DFT results

PBE+D3 gives neutral V_{Bi} in BiTeI (P3m1, No. 156) (27 atoms/cell) (remark: doubtful: the moment doesn't fit the electron count, so bands are partly filled on this k-mesh) a total spin magnetic moment of the cell of 1.193 μB and a highest spin moment of any atom of 0.322 μB.

PBE gives neutral V_{Sn} in Sn₂SiGeO₈ (Immm, No. 71) (24 atoms/cell) (remark: doubtful: the moment doesn't fit the electron count, so bands are partly filled on this k-mesh) a total spin magnetic moment of the cell of 2.376 μB and a highest spin moment of any atom of 0.450 μB.

PBEsol gives B₂NP (112̄0) (R3m, No. 160) (4.3 Å thick film) a mean nearest-neighbor separation of 1.610 Å, a film thickness measured between the outermost atomic centers of 3.604 Å and a minimum distance between any two atoms of 1.447 Å.

SevenNet-l3i5 (machine-learned potential) predicts that Hf₄S₇O (P1, No. 1) has a ΔHf of -1.7 eV/atom.

AM05 gives Sn₂Cu₅Ag (Pmm2, No. 25) a DOS within ~0.4 eV of EF of 0.255 states/eV per atom.

PET-OMAD-S (machine-learned potential) gives SiGe₂N₄ (010) (P2₁/m, No. 11) (6.0 Å thick film) an E_surf of 2.2 J/m2.

PBEsol gives GeSc₂Te₄ (100) (I4̄m2, No. 119) (8.7 Å thick film) a mean nearest-neighbor separation of 2.789 Å, a film thickness measured between the outermost atomic centers of 6.743 Å and a minimum distance between any two atoms of 2.710 Å.

r2SCAN+D4 predicts that neutral V_{Te} (site 3 of 3) in BiSb₃Se₃Te₃ (Cm, No. 8) (30 atoms/cell) (remark: doubtful: the k-points may have missed a band edge, or a crossing of bands) has a calculated largest Eg near the Fermi energy of 0.321 eV.

r2SCAN gives the (11-20) surface of In5PAs4 (R3m) (6.4 Å film) an E_surf of 0.6 J/m2.

r2SCAN predicts that the (110) surface of CuSn4 (Ccce) (8.3 Å film) (remark: doubtful) has a DOS within ~0.2 eV of EF of 0.368 states/eV per atom.

PBEsol gives Cd₂Y₂RbKAs₄ (Cm, No. 8) a mean nearest-neighbour (NN) distance of rubidium for a coordination number of 17 of 3.752 Å and a mean nearest-neighbour (NN) distance of potassium for a coordination number of 17 of 3.736 Å.

PBEsol predicts that MoTiGeSi₃ (100) (C2, No. 5) (8.3 Å thick film) has a DOS within ~0.2 eV of EF of 0.578 states/eV per atom.